Calculations on a (001)-oriented Y3NdS6 surface (#11) (10.6 Å film) with PBEsol yield a CBM depth below vacuum of 4.47 eV. Calculations on the (100) facet of rubidium silanide (RbSiH3) (#11) (13.8 Å film) with TASK yield a CBM depth below vacuum of 1.18 eV. Calculations on a (110)-oriented CuBO2 surface (#122) (9.1 Å film) with r2SCAN+D3(BJ)-ATM yield a CBM depth below vacuum of 3.42 eV. Calculations on a (110)-oriented Rb2Te5 surface (#12) (13.5 Å film) with sX-LDA yield a CBM depth below vacuum of 2.90 eV. With PBEsol, we obtain for a (010)-oriented TlNa4I5 surface (#71) (13.2 Å film) a CBM depth below vacuum of 2.12 eV. With HSE06, we obtain for a (010)-oriented CdPb2S2Se surface (#1) (8.4 Å film) a CBM depth below vacuum of 3.54 eV. With HSE06+D3(BJ), we obtain for a sheet of Hf2ZrSn2S10 (Cm) (2 layers) a CBM depth below vacuum of 5.61 eV. Calculations on S_F in a sheet of AcFBrI (1 in 9) with r²SCAN (remark: doubtful) yield a CBM depth below vacuum of 5.77 eV. With PBEsol, we obtain for a (010)-oriented Sr4O3F2 surface (#12) (7.2 Å film) a CBM depth below vacuum of 1.45 eV. With r²SCAN, we obtain for a (11-20)-oriented SnCdPb2Se4 surface (#160) (10.5 Å film) a CBM depth below vacuum of 4.02 eV. Calculations on a (010)-oriented NaPSe3 surface (#12) (15.3 Å film) with GAM yield a CBM depth below vacuum of 3.08 eV. Calculations on a (010)-oriented CdMgS2 surface (#8) (8.1 Å film) with LDA yield a CBM depth below vacuum of 3.82 eV. Calculations on a (100)-oriented HgPb2S3 surface (#12) (12.0 Å film) with HISS+SOC yield a CBM depth below vacuum of 3.47 eV. Calculations on a (100)-oriented SnCdK2S4 surface (#5) (14.2 Å film) with HSE06 yield a CBM depth below vacuum of 3.46 eV. Calculations on a free-standing 2D crystal of cadmium(II) chloride (CdCl2) (#166) (5 layers) with PBEsol+D3(BJ) yield a CBM depth below vacuum of 4.50 eV. Calculations on a (100)-oriented Sn4PbSeTe4 surface (#139) (4.4 Å film) with PBEsol yield a CBM depth below vacuum of 3.70 eV.